Simulation summary

1. BPSG (Si$_{28}$B$_6$P$_4$O$_{75}$ model, Si:B:P = 14:3:2), reaction P=O + NH3 → P(NH2)-OH of one molecule with one P=O bond, at the bond with the lowest transition state found: PBE0-D3(BJ) on r2SCAN+rVV10 geometries (remark: barely checked against measurements; the glass is a bond-switching model; probably about 0.2 eV too low, to judge by coupled cluster on molecules) activation energy relative to the molecule's lowest-energy state next to the bond 1.48 eV
2. SiO$_2$(101) (α-cristobalite) with a trimethylsilyl (TMS) coverage of 2.4 nm⁻², bound through O, and an OH coverage of 2.4 nm⁻², etch step (*O)Si(CH3)3 + COF2(g) → (*O)SiF(CH3)2 + CH3(COF)(g) (COF2 replacing CH3), 1.63 nm² cell: HSE06-D3(BJ)//r2SCAN+rVV10 (remark: r2SCAN+rVV10 missed its lab check on barriers; the saddle may be that of another motion) ΔE‡ relative to the adsorbed state 1.68 eV, energy of the TS referenced to the separated reactants 1.42 eV, reverse barrier height referenced to the adsorbed products 3.86 eV, maximum energy climb along the path through desorption, from any state to a later one 1.68 eV
3. AlN(0001) with 75% of the surface Al atoms bearing NH$_2$ and 25% bearing NH$_3$, reaction N-H* + Ru(C6H6)(chd) → N-Ru(C6H6)(chd·H)* (Ru(C6H6)(chd) = (benzene)(1,3-cyclohexadiene)ruthenium), 1.00 nm² cell: ωB97M-V//r2SCAN+rVV10 (remark: r2SCAN+rVV10 missed its lab check on barriers; a lower path may exist; the polar slab has an unscreened field) ΔE‡ (from the adsorbed state) 2.68 eV, transition-state energy referenced to the reactants at infinite separation 1.94 eV
4. amorphous Al2O3 with 7.2 OH per nm², reaction C3H7Cl2OSi* + H* → C3H8Cl2OSi at a full inhibitor layer of trichloro(propyl)silane (bound by Si(nPr)Cl3 + H* → SiC3H7Cl2* + HCl; 2.7 per nm²), 1.11 nm² cell: HSE06-D3(BJ)//r2SCAN+rVV10 (remark: r2SCAN+rVV10 missed its lab check on layers' densities and losses; one patch of a glass that a learned potential made; the slab has a lower form) energy barrier to reaction 0.78 eV, reaction energy excluding product desorption 0.76 eV, reaction energy to the separated products 1.91 eV, gaseous product desorption energy 1.15 eV
5. otherwise Cl-covered Si(001)-2×1, reaction SiH3Cl(g) → SiH3* + Cl* (dissociative adsorption) at the two atoms of one dimer (bare Si and bare Si), 2.36 nm² cell: RPBE//r2SCAN+rVV10 (remark: r2SCAN+rVV10 missed its lab check on barriers) transition-state energy above the adsorbed reactants 0.22 eV, E(TS) − E(separated reactants) 0.22 eV, ΔE‡_rev 1.71 eV
6. otherwise H-covered Ge(001)-2×1, strained by −3.0% in its plane, reaction B2H6(g) → BH3* + BH3(g) (dissociative adsorption) at the two atoms of one dimer (bare Ge and bare Ge), 2.41 nm² cell: HSE06-D3(BJ)//r2SCAN+rVV10 (remark: r2SCAN+rVV10 missed its lab check on barriers; a lower path may exist; no saddle was found) transition-state energy relative to the adsorbed state 1.47 eV, overall barrier height, largest energy difference between any state and a later, higher one, counting desorption 1.47 eV
7. TiN(111), with a full layer of O in the places of the next N, and H on one O in three, carrying the product of O-H* + RuCp2 → O-Ru(C5H5)* + CpH, reaction Ru(C5H5)* + H2 → RuH* + CpH, 0.93 nm² cell: rev-vdW-DF2//r2SCAN+rVV10 (remark: not checked against measurements; a higher saddle may lie on the way; an unconfirmed saddle; its electronic state is in doubt; the saddle covers only an earlier part of the step) ΔE‡ (from the adsorbed state) 2.00 eV, transition-state energy referenced to the reactants at infinite separation 1.89 eV
8. adsorbate-free Ru(0001), etch step HBr(g) → Br (on 3 Ru) + H (on 3 Ru) (HBr breaking its H-Br bond), 1.01 nm² cell: r2SCAN+rVV10 (remark: not checked against measurements; no saddle was found) transition-state energy relative to the initial state of the path 0.00 eV
9. H-covered InP(001)-2×2, reaction SiH4(g) + H* → SiH3* + H2(g) (exchange with a surface group; the molecule's H atom bonds to the surface group's H atom, and the rest of the molecule stays on the surface) at a surface P atom, one H on each dimer, 1.39 nm² cell: HSE06-D3(BJ)//r2SCAN+rVV10 (remark: not checked against measurements) transition-state energy relative to the adsorbed state 1.59 eV, apparent barrier referenced to separated reactants 1.19 eV, E$_b$,rev referenced to the adsorbed products 0.98 eV, overall barrier height, largest energy difference between any state and a later, higher one, counting desorption 1.59 eV
10. amorphous TiO$_2$ surface with an OH density of 4.1 nm⁻², reaction Hf(NMe2)4 → Hf(NMe2)3* + NMe2* (Hf(NMe2)4 = tetrakis(dimethylamido)hafnium), 1.46 nm² cell: HSE06-D3(BJ)//r2SCAN+rVV10 (remark: r2SCAN+rVV10 missed its lab check on barriers; one patch of a glass that a learned potential made) ΔE‡ (from the adsorbed state) 1.01 eV, transition-state energy referenced to the reactants at infinite separation -1.48 eV
11. (10$\bar{1}$0) surface of β-Si$_3$N$_4$ terminated by NH$_2$ (4.5 nm⁻²) and NH (4.5 nm⁻²), etch step (*N)3Si(NH2) + H2O(g) → (*N)3Si(OH) + NH3(g) (H2O replacing NH2), 1.32 nm² cell: HSE06-D3(BJ)//r2SCAN+rVV10 with a CCSD(T) cluster correction (remark: r2SCAN+rVV10 missed its lab check on barriers) intrinsic activation barrier (referenced to the adsorbed reactants) 1.40 eV, ΔE‡ measured from the separated reactants 0.86 eV, reverse activation barrier with respect to the adsorbed final state 1.88 eV
12. bare cubic TaN(100), distorted, reaction H2 → H* + H* (with one H going to the surface's N), 1.54 nm² cell: optB88-vdW//r2SCAN+rVV10 (remark: r2SCAN+rVV10 missed its lab check on barriers; a structure isn't fully relaxed; its electronic state is in doubt; the ideal slab's distortion is peculiar to this cell) ΔE‡ (from the adsorbed state) 0.66 eV, transition-state energy referenced to the reactants at infinite separation 0.58 eV
13. bare Pt(111), reaction Ru(tmm)(CO)3 → C7H5O3Ru* + H* (by C-H scission; Ru(tmm)(CO)3 = tricarbonyl(trimethylenemethane)ruthenium), 1.07 nm² cell: optB88-vdW//r2SCAN+rVV10 (remark: r2SCAN+rVV10 missed its lab check on barriers; its electronic state is in doubt; the adsorbed molecule has a nearly broken bond) ΔE‡ (from the adsorbed state) 1.14 eV
14. Si$_{0.5}$Ge$_{0.5}$(001) 2×1, H-covered, strained to Si, −2.0%, reaction SiCl2(g) + H* → SiHCl2* (insertion in a surface bond) at a surface Si atom, 2.36 nm² cell: HSE06-D3(BJ)//r2SCAN+rVV10 (remark: not checked against measurements; one random arrangement of the alloy) transition-state energy relative to the adsorbed state 0.78 eV, apparent barrier referenced to separated reactants -0.18 eV, backward reaction barrier 2.00 eV, E$_a$,overall (largest energy increase from any state to a later one) 0.78 eV
15. Mo(110), with half a layer of O in threefold hollows (2×1), etch step HBr(g) → Br (on 3 Mo) + H (on 1 O) (HBr splitting its H-Br bond, starting over Mo and O), 1.12 nm² cell: r2SCAN+rVV10 (remark: not checked against measurements; no saddle was found; the barrier from the intact adsorbed state is unknown) transition-state energy relative to the initial state of the path 0.00 eV
16. a-WO$_3$ with 4.1 OH/nm² (W native oxide model), reaction O-H* + Ru(acac)2(CO)2 → O-Ru(acac)(CO)2* + Hacac (Ru(acac)2(CO)2 = bis(acetylacetonato)dicarbonylruthenium), 1.46 nm² cell: r2SCAN+rVV10 (remark: this method missed its lab check on barriers; a higher saddle may lie on the way; one patch of a glass that a learned potential made; the saddle covers only part of the step) ΔE‡ (from the adsorbed state) 0.87 eV, transition-state energy referenced to the reactants at infinite separation -0.39 eV
17. Cu2O(100) with 5.6 bridging OH per nm² (a model of copper's native oxide), reaction [C6H6N]* + MoCl5 → Cl* + [C6H6N]MoCl4 at a full inhibitor layer of aniline (bound by aniline + OH* → C6H6N* + H2O; 4.2 per nm²), 1.43 nm² cell: r2SCAN+rVV10 (remark: not checked against measurements; a surface atom is drawn up, over an unknown barrier; from a constrained structure, not a true saddle; its electronic state is in doubt; the adsorbed precursor is ionized, so this holds only at about one per cell) ΔE‡ (from the adsorbed state) 1.94 eV
18. F-covered monoclinic HfO$_2$($\bar{1}$11), 18.3 F atoms/nm², ligand transfer F* + AlH(CH3)2 → H* + AlF(CH3)2, which hands H to a top Hf atom (originally bonded to 5 F and 3 O), 1.31 nm² cell: r2SCAN+rVV10 (remark: this method missed its lab check on barriers; a lower path may exist; other bonds change too; the starting site has a lower form; the surface is metastable, as it has a lower form) ΔE‡ relative to the adsorbed state 1.10 eV, energy of the TS referenced to the separated reactants -0.68 eV, reverse barrier height referenced to the adsorbed products 1.75 eV, maximum energy climb along the path through desorption, from any state to a later one 2.45 eV
19. model of the native oxide film on cobalt, wurtzite CoO(0001) with bridging OH at a surface density of 5.7 nm⁻², reaction [C2H3O2]* + MoCl5 → Cl* + [C2H3O2]MoCl4* at a full inhibitor layer of acetic acid (bound by AcOH + OH* → C2H3O2* + H2O; 5.7 per nm²), 1.40 nm² cell: r2SCAN+rVV10 (remark: not checked against measurements; from a constrained structure, not a true saddle; its electronic state is in doubt; the adsorbed precursor is ionized, so this holds only at about one per cell) ΔE‡ (from the adsorbed state) 0.31 eV
20. α-AlF$_3$(01$\bar{1}$2) at the hexacoordinated surface site, ligand transfer F* + AlCl(CH3)2 → Cl* + AlF(CH3)2, which hands Cl to a top Al atom (originally bonded to 6 F), 1.92 nm² cell: RPBE//r2SCAN+rVV10 (remark: r2SCAN+rVV10 missed its lab check on barriers; a higher saddle may lie on the way; a lower path may exist) ΔE‡ relative to the adsorbed state 1.22 eV, energy of the TS referenced to the separated reactants 0.20 eV, reverse barrier height referenced to the adsorbed products 1.53 eV, maximum energy climb along the path through desorption, from any state to a later one 1.54 eV
21. bare copper(111), reaction Si(nBu)(OH)3 → C4H11O3Si* + H* (by O-H scission; Si(nBu)(OH)3 = butyltrihydroxysilane), 0.88 nm² cell: r2SCAN+rVV10 (remark: this method missed its lab check on barriers; crowded by its periodic images) ΔE‡ (from the adsorbed state) 0.91 eV, transition-state energy referenced to the reactants at infinite separation -0.21 eV
22. hydroxylated bixbyite In$_2$O$_3$(111) with 3.4 bridging OH/nm², reaction O-H* + InMe3 → O-InMe2* + CH4 (first ligand exchange), 1.78 nm² cell: rev-vdW-DF2//r2SCAN+rVV10 (remark: r2SCAN+rVV10 missed its lab check on barriers) transition-state energy relative to the adsorbed state 0.59 eV, apparent barrier referenced to separated reactants -0.59 eV, E$_a$,rev (from an intermediate) 1.26 eV, overall barrier height, largest energy difference between any state and a later, higher one, counting desorption 0.65 eV
23. a-SiCN:H with 39 at.% H (modeled as Si$_{36}$N$_{22}$C$_{28}$H$_{54}$), reaction Si-H + HBr → Si-Br + H2 of one molecule with one Si-H bond, at the bond with the lowest transition state found: PBE0-D3(BJ) on r2SCAN+rVV10 geometries (remark: barely checked against measurements; the glass is a bond-switching model; probably about 0.2 eV too low, to judge by coupled cluster on molecules) activation energy relative to the molecule's lowest-energy state next to the bond 0.72 eV
24. otherwise clean Si0.25Ge0.75(001)-2×1, reaction Cl* + H* → HCl(g) (recombinative desorption) at the two atoms of one dimer (Si-Cl and Si-H), 2.51 nm² cell: rev-vdW-DF2//r2SCAN+rVV10 (remark: r2SCAN+rVV10 missed its lab check on barriers; a lower path may exist; no saddle was found; one random arrangement of the alloy) ΔE‡ 2.56 eV
25. clean GaN(10$\bar{1}$0) surface, etch step CH3F(g) → CH3 (on 1 N) + F (on 1 Ga) (CH3F breaking its C-F bond), 0.99 nm² cell: HSE06-D3(BJ)//r2SCAN+rVV10 (remark: not checked against measurements) intrinsic activation barrier (referenced to the adsorbed reactants) 1.46 eV, ΔE‡ measured from the separated reactants 0.88 eV, ΔE‡_rev 3.77 eV